Calculated properties

wurtzite BN, +3% axial strain along [0001] at fixed cross-section; PBEsol; hole mass (harmonic mean over directions): 0.679 m_e